formula, symmetry, case, functional, remark, result
isolated neutral Tc–La diatomic system, -, "lowest-lying state found, classical elastic scattering, repulsive part of the interaction, vs. relative kinetic energy", scalar-relativistic CCSD(T), "not checked against measurements; less sure, as one determinant describes the pair poorly", momentum-transfer cross section (at 1000 eV) 1.97 Å²; momentum-transfer cross section (at 3000 eV) 1.07 Å²
"bare NiSi(010), in the setting Pnma, whose b is the shortest axis", -, "reaction SiMe3(NMe2) → C5H14NSi* + H* (by C-H scission; SiMe3(NMe2) = (dimethylamino)trimethylsilane), 1.13 nm² cell", RPBE//r2SCAN+rVV10, r2SCAN+rVV10 missed its lab check on barriers; the slab has a lower form, activation barrier (from the adsorbed state) 1.21 eV; transition-state energy (relative to the separated reactants) 1.51 eV
the aqueous cleavage of the Si-N bond of Si(NH2)3-NH2 (a cluster model of silicon nitride) by HF with HCl, -, "3 further explicit waters, etchant at 1 mol/L, its parts already together, associative path", ωB97M-V/C-PCM//B3LYP-D4, this method missed its lab check; ωB97M-V's Si-N barriers are far below those from measured etch rates, "Gibbs energy barrier at 25 °C (largest rise from the reactants or any minimum reached first) 39.8 kJ/mol; log10 of the Eyring rate per bond in s⁻¹ (25 °C, 1 mol/L of preassociated etchant) 5.8"
clean Mo(110), -, "MoCl5 adsorbed on a full inhibitor layer of diethyl disulfide (bound by Et2S2 → 2 C2H5S*; 2.6 per nm²), less one molecule per cell,, supercell area of 1.54 nm²", r2SCAN+rVV10, "not checked against measurements; the inhibitors move aside, over an unknown barrier", molecular adsorption energy (negative if bound) -6.76 eV
OH-terminated α-cristobalite SiO2(101) with 4.9 single Si-OH groups per nm², -, "band of the O-H stretch of OH bonded to Si (one mode per cell) at the reacting site after the step O-HfCl3* + N2H4 → O-HfCl2(NHNH2)* + HCl (earlier: HfCl4 binds at O-H and loses Cl as HCl), simulation cell of 1.6 nm²", r2SCAN+rVV10, the product may have lower forms, mean length of the stretching bonds 0.961 Å; Cartesian force constant between the bond's two atoms (along the bond) 50.1 eV/Å²
bare W(110), -, "N atom (in C6H18HfN3; bonded to 2 C and Hf, and to W of the surface; one of 2 alike) of the adsorbed product of the step Hf(NMe2)4 → Hf(NMe2)3* + NMe2*, coverage 0.88 per nm²", r2SCAN on r2SCAN+rVV10 geometries, the product may have lower forms, "Bader charge of N (ground state) -1.27 e; Bader charge of N (with the core hole, counting its charge) -1.22 e; adsorbate's gain of Bader electrons with the core hole (which overstates the charge transfer) 0.66; range of the initial-state N 1s shifts over the like atoms (highest less lowest) 0.11 eV"
gaseous Ir(hfac)(CO), -, name: carbonyl(hexafluoroacetylacetonato)iridium, ωB97M-V without VV10//ωB97X-D3(BJ), not checked against measurements, mean static electronic polarizability 19.4 Å³
"fluorinated monoclinic ZrO2(-111), with 18.0 F per nm²", -, "reaction Zr* + F* + Si(CH3)3(OCH3)(g) → Zr(OCH3)* + SiF(CH3)3(g) at a top Zr atom (originally bonded to already come out onto the surface, 6.4 Å from its site, and has 6 F), in a rebuilt form of the surface, 1.33 nm² cell", rev-vdW-DF2//r2SCAN+rVV10, "not checked against measurements; includes a rearrangement of the surface; the surface has many rebuilt forms, and lower ones may exist; the surface is metastable, as it has a lower form", reaction energy of the ligand's uptake -0.04 eV
amorphous Al2O3 with 7.2 OH per nm², -, "reaction O-[C4H12NSi]* + MoOF4 → O-MoOF3* + [C4H12NSi]F at a full inhibitor layer of bis(dimethylamino)dimethylsilane (bound by SiMe2(NMe2)2 + H* → SiC4H12N* + C2H7N; 1.8 per nm²), 1.11 nm² cell", r2SCAN+rVV10, "not checked against measurements; from a constrained structure, not a true saddle; one patch of a glass that a learned potential made; other bonds change too; the slab has a lower form", transition-state energy (relative to the separated reactants) 0.28 eV; activation barrier (from the adsorbed state) 1.72 eV
pristine TiN(100), -, "H2O adsorbed on a full inhibitor layer of aniline (bound by aniline → C6H6N* + ½ H2; 4.5 per nm²), surface cell area 1.78 nm², p = 10 Pa", transition-state theory on r2SCAN+rVV10, this method missed its lab check on layers' densities and losses, "log10 of the equilibrium fractional coverage by the intact molecule, ignoring reactions (250 °C) -0.6"
crystalline InGaZnO4 (R3m) at a substitutional Tl doping level of 3.1×10²¹/cm³ (Ga-site fraction 25%), -, "Ga and Zn on separate crystal planes, periodically arranged neutral dopants, cell fixed to the undoped r2SCAN one, spin-orbit interaction omitted", TASK on r2SCAN geometries, not checked against measurements, shift on doping of the lowest level into which the conduction band edge splits -0.517 eV; spectral weight of the lowest level into which the conduction band edge splits 91 %; shift on doping of the second-lowest level into which the conduction band edge splits 2.094 eV; spectral weight of the second-lowest level into which the conduction band edge splits 7 %
zinc-blende SiGe, F-43m, "interstitial H next to interstitial O, an ordered alloy, charge +1, C1 symmetry, local vibrational mode: the 3rd highest of 5 found about its light atoms", PBEsol at r2SCAN's lattice, further local modes may be missing, "harmonic wavenumber (64-site cell, one k-point) 719 cm-1"